r2SCAN run on ZnMg2AsClI2 (space group Pm) finished: static εr = 6.7